Task: estimate the r²SCAN result for Fe2Co3Ga (P-3m1).
Answer: bulk elastic modulus 208 GPa

Q: What does r²SCAN give for NaFe6Ge6 (P6/mmm)?
A: The bulk elastic modulus is 109 GPa.

Task: estimate the r²SCAN result for HfZr5N5 (C2/m).
Answer: bulk elastic modulus 233 GPa

Q: What does r²SCAN+rVV10 give for Cu2GeTeS2 (Imm2)?
A: The bulk elastic modulus is 75 GPa.

Q: What does r²SCAN give for La2SnSb (Cmcm)?
A: The bulk elastic modulus is 55 GPa.

Q: What does r²SCAN give for RbWOBr4 (C2/m)?
A: The bulk elastic modulus is 20 GPa.

Task: estimate the r²SCAN result for Ba2PtO3 (Imm2).
Answer: bulk elastic modulus 100 GPa

Task: estimate the r²SCAN+rVV10 result for Hg3Cd8TcTe12 (P1).
Answer: bulk elastic modulus 43 GPa